DFT results

C6F4BrNO (P21, monoclinic) by rVV10 (remark: doubtful: two programs disagree under rVV10) -> mean electron effective mass 2.96 m_e